Simulation summary

When hexagonal CuAl [P-6m2] is calculated with r2SCAN, the density of states within about 0.2 eV of the Fermi level is 0.211 states/eV per atom and the mean Fermi velocity is 8.814 10⁵ m/s.

When α-PdBi2 is calculated with PW91, the density of states within about 0.2 eV of the Fermi level is 0.386 states/eV per atom.

We ran PBE on tetragonal NiRu(101) [P4/mmm] (10.6 Å film) and found that its density of states within about 0.2 eV of the Fermi level is 1.525 states/eV per atom.

When a (100) slab of vanadium dioxide(R) (4.6 Å film) is calculated with r2SCAN (remark: doubtful), the density of states within about 0.2 eV of the Fermi level is 0.977 states/eV per atom.

When a (11-20) surface slab of niobium mononitride (about 8 Å thick) is calculated with r2SCAN+SOC, the density of states within about 0.2 eV of the Fermi level is 0.391 states/eV per atom.

When trigonal IrRu2(0001) [P-3m1] (13.2 Å film) is calculated with optB88-vdW, the density of states within about 0.2 eV of the Fermi level is 1.173 states/eV per atom.

We ran PBE+SOC on rhodium metal(111) (10.9 Å film) and found that its density of states within about 0.2 eV of the Fermi level is 1.539 states/eV per atom.

We ran PW91 on MnP-type nickel monosilicide [Pnma] and found that its density of states within about 0.2 eV of the Fermi level is 0.287 states/eV per atom.

We ran PBEsol on a (110) film of RuNiAl2 (about 10 Å thick, with Cu for the outermost Al) and found that its density of states within about 0.2 eV of the Fermi level is 0.790 states/eV per atom, its spin polarisation near the Fermi level is -3.56 % and its largest spin moment on one atom is 0.122 μB.

We ran PBEsol on tetragonal molybdenum mononitride(110) [I4/mmm] (4.0 Å film) and found that its density of states within about 0.2 eV of the Fermi level is 0.437 states/eV per atom.

We ran PBE+D3(BJ) on a two-dimensional crystal of rhombohedral vanadium(III) chloride [R-3] (1 layer) and found that its density of states within about 0.2 eV of the Fermi level is 0.975 states/eV per atom, its spin polarisation near the Fermi level is 100 % and its largest spin moment on one atom is 1.791 μB.

When gold is calculated with PBEsol, the density of states within about 0.2 eV of the Fermi level is 0.284 states/eV per atom and the mean Fermi velocity is 13.36 10⁵ m/s.

We ran PBE on η-Sn4Au [Ccce] and found that its density of states within about 0.2 eV of the Fermi level is 0.452 states/eV per atom.

When the (110) surface of TiSiGe [F222] (8.5 Å film) is calculated with PBE, the density of states within about 0.2 eV of the Fermi level is 0.577 states/eV per atom.

When hexagonal Nb3Te4(0001) [P6_3/m] (9.0 Å film) is calculated with r2SCAN+rVV10, the density of states within about 0.2 eV of the Fermi level is 0.890 states/eV per atom.

When a sheet of CoSb2Te4 [R-3m] (1 layer) is calculated with rev-vdW-DF2, the density of states within about 0.2 eV of the Fermi level is 0.431 states/eV per atom, the spin polarisation near the Fermi level is 63.43 % and the largest spin moment on one atom is 0.828 μB.

We ran PBE+D3(BJ) on zincblende gallium bismuthide(110) (6.8 Å film) and found that its density of states within about 0.2 eV of the Fermi level is 0.130 states/eV per atom.

We ran PBE on the (010) surface of TaNbAsP [Imm2] (5.1 Å film) and found that its density of states within about 0.2 eV of the Fermi level is 0.921 states/eV per atom.

We ran PBE on monoclinic ordered Sn0.4Ge0.6 [C2/m] (remark: doubtful) and found that its density of states within about 0.2 eV of the Fermi level is 0.066 states/eV per atom.

When monoclinic NiPtRu2(010) [C2/m] (4.0 Å film) is calculated with PBE, the density of states within about 0.2 eV of the Fermi level is 2.147 states/eV per atom.

When orthorhombic NiFe2(110) [Cmme] (3.5 Å film) is calculated with r2SCAN, the density of states within about 0.2 eV of the Fermi level is 0.645 states/eV per atom, the spin polarisation near the Fermi level is -54.89 % and the largest spin moment on one atom is 2.959 μB.

We ran r2SCAN on monoclinic Ni6Co(100) [C2/m] (9.9 Å film) and found that its density of states within about 0.2 eV of the Fermi level is 1.129 states/eV per atom, its spin polarisation near the Fermi level is -74.77 % and its largest spin moment on one atom is 1.927 μB.

When B2 RuHf(110) (9.2 Å film) is calculated with PBE, the density of states within about 0.2 eV of the Fermi level is 0.604 states/eV per atom.

We ran PBE on monoclinic ordered Hf0.5Zr0.5N(010) [C2/m] (8.0 Å film) and found that its density of states within about 0.2 eV of the Fermi level is 0.554 states/eV per atom.